compound; symmetry; system; method; remark; result
Ge9Sb2; #51; (001) face; r²SCAN; on (001), next to Ge; "barrier to splitting gaseous H2O in r2SCAN 0.24 eV; barrier to splitting adsorbed H2O in r2SCAN 0.60 eV; transition-state energy for splitting H2O in r2SCAN 0.24 eV; energy of H2O's fragments side by side in r2SCAN -1.15 eV"
Ga5GeBiAs3; #8; (100) face; r²SCAN; on the GaAs side of (100), O next to Ga, H to As; "barrier to splitting gaseous H2O in r2SCAN 0.27 eV; barrier to splitting adsorbed H2O in r2SCAN 0.96 eV; transition-state energy for splitting H2O in r2SCAN 0.27 eV; energy of H2O's fragments side by side in r2SCAN -0.30 eV"
W3Ge; #129; (001) face; r²SCAN; on (001), next to Ge; "barrier to splitting gaseous H2O in r2SCAN 0.65 eV; barrier to splitting adsorbed H2O in r2SCAN 0.80 eV; transition-state energy for splitting H2O in r2SCAN 0.65 eV; energy of H2O's fragments side by side in r2SCAN -0.30 eV"
Os2LaLi2O7; #36; (100) face; r²SCAN; on (100), with the saddle 0.68 eV below the gas; barrier to splitting gaseous H2O in r2SCAN 0.00 eV
AlTa2C MAX phase; -; (0001) face; r²SCAN; on the Al side of (0001), with the saddle 0.54 eV below the gas; barrier to splitting gaseous H2O in r2SCAN 0.00 eV
Al5ZnIr6; #71; (001) face; r²SCAN; on the IrAl side of (001), nearest to Al and Ir; "barrier to splitting gaseous H2O in r2SCAN 0.00 eV; barrier to splitting adsorbed H2O in r2SCAN 0.53 eV; transition-state energy for splitting H2O in r2SCAN 0 eV; energy of H2O's fragments side by side in r2SCAN -1.26 eV"
Ta3Ge2C2; #164; (0001) face; r²SCAN; on (0001), next to Ge; "barrier to splitting gaseous H2O in r2SCAN 0.56 eV; transition-state energy for splitting H2O in r2SCAN 0.56 eV; energy of H2O's fragments side by side in r2SCAN -0.37 eV"
Ti3Ag2B4; P-3m1; (0001) surface; r²SCAN; on (0001), next to Ag; "barrier to splitting gaseous H2O in r2SCAN 1.27 eV; barrier to splitting adsorbed H2O in r2SCAN 1.56 eV; transition-state energy for splitting H2O in r2SCAN 1.27 eV"